Relaxed structures from a DFT study of these cases:
- the reaction La* + PF3(g) → La(PF3)* at a top La atom (originally bonded to 8 Cl) on LaCl3(10-10)
- the reaction La(PF3)* + 3 Cl* → La vacancy + LaCl3(PF3)(g) at a top La atom (originally bonded to 8 Cl) on LaCl3(10-10)
- the reaction La* + 3 Cl* → La vacancy + LaCl3(g) at a top La atom (originally bonded to 8 Cl) on LaCl3(10-10)
- the reaction La* + 3 Cl* + PF3(g) → La vacancy + LaCl3(PF3)(g) at a top La atom (originally bonded to 8 Cl) on LaCl3(10-10)
- the etch reaction LaCl3(s) + PF3(g) → LaCl3(PF3)(g) of bulk LaCl3 (P63/m)
- a top La atom (originally bonded to 8 Cl) carrying 1 PF3 on LaCl3(10-10)

They can include metastable forms and reference structures, such as a clean host or a free molecule. Learned potentials proposed many of the starting structures, and made any amorphous part.

A slab (72 Cl, 3 F, 24 La and 1 P atoms), relaxed in r2SCAN+rVV10 with the first 24 atoms held:
100
Lattice="14.9225 0 0 7.4612 13.1115 0 0 0 32.5" pbc="T T F"
Cl 4.605 1.092 6.001
Cl 12.065 1.092 6
Cl 4.604 5.463 6
Cl 12.065 5.463 6
Cl 12.065 9.834 6
Cl 19.526 9.833 6.001
Cl 1.692 1.092 7.381
Cl 9.152 1.092 7.381
Cl 9.153 5.463 7.381
Cl 16.614 5.463 7.381
Cl 9.153 9.833 7.381
Cl 16.614 9.833 7.381
La 3.735 3.277 7.649
La 11.196 3.277 7.649
La 11.196 7.648 7.649
La 18.657 7.647 7.649
La 11.196 12.018 7.649
La 18.657 12.018 7.649
Cl 6.613 3.278 7.957
Cl 14.074 3.277 7.956
Cl 6.613 7.648 7.957
Cl 14.074 7.648 7.956
Cl 14.074 12.018 7.957
Cl 21.535 12.018 7.956
Cl 4.498 1.092 9.484
Cl 11.959 1.092 9.483
Cl 4.498 5.461 9.485
Cl 11.959 5.463 9.484
Cl 11.959 9.835 9.484
Cl 19.42 9.833 9.484
La 7.43 1.092 9.772
La 14.889 1.092 9.769
La 7.428 5.46 9.77
La 14.889 5.462 9.768
La 7.427 9.833 9.768
La 14.889 9.835 9.769
Cl 1.934 3.277 9.969
Cl 9.397 3.277 9.97
Cl 9.396 7.648 9.969
Cl 16.857 7.648 9.969
Cl 9.395 12.019 9.97
Cl 16.858 12.019 9.97
Cl 6.29 3.275 11.387
Cl 13.745 3.276 11.384
Cl 6.285 7.645 11.382
Cl 13.746 7.651 11.381
Cl 13.751 12.021 11.388
Cl 21.205 12.02 11.384
Cl 1.166 1.092 12.472
Cl 8.638 1.092 12.477
Cl 8.634 5.462 12.47
Cl 16.093 5.46 12.467
Cl 8.631 9.836 12.466
Cl 16.094 9.834 12.47
Cl 5.527 1.092 13.893
Cl 12.981 1.093 13.896
Cl 5.523 5.457 13.884
Cl 12.982 5.47 13.874
Cl 12.984 9.839 13.883
Cl 20.443 9.826 13.875
La 7.496 3.276 14.093
La 14.947 3.28 14.084
La 7.489 7.648 14.079
La 14.949 7.649 14.08
La 7.486 12.017 14.082
La 14.957 12.019 14.093
Cl 2.956 3.272 14.369
Cl 10.419 3.285 14.384
Cl 17.882 7.639 14.362
Cl 10.42 7.657 14.361
Cl 10.416 12.025 14.369
Cl 17.88 12.011 14.384
Cl 0.831 1.093 15.908
Cl 8.309 1.092 15.915
Cl 8.302 5.473 15.898
Cl 15.766 5.463 15.893
Cl 8.305 9.832 15.893
Cl 15.762 9.823 15.898
La 3.717 1.092 16.208
La 11.194 1.092 16.231
La 3.721 5.457 16.201
La 11.181 5.481 16.196
La 11.182 9.838 16.202
La 18.642 9.814 16.197
Cl 5.764 3.278 16.48
Cl 13.224 3.307 16.468
Cl 5.763 7.643 16.472
Cl 13.225 7.651 16.471
Cl 13.225 12.018 16.479
Cl 20.684 11.989 16.468
Cl 10.31 7.662 17.85
Cl 2.846 3.274 17.853
Cl 10.293 3.327 17.869
Cl 17.77 7.635 17.851
Cl 10.307 12.022 17.853
Cl 17.753 11.969 17.869
P 12.377 1.089 19.198
F 13.258 2.265 19.713
F 20.7 13.011 19.714
F 11.282 1.099 20.301

A molecule (3 Cl, 3 F, 1 La and 1 P atoms), relaxed in r2SCAN+rVV10:
8
pbc="F F F"
La 2.019 -0.157 -0.219
Cl 1.734 1.986 1.208
Cl 1.122 0.04 -2.643
Cl 1.37 -2.354 0.99
P -1.013 0.079 0.111
F -1.615 0.057 1.544
F -1.906 -1.005 -0.554
F -1.711 1.355 -0.437
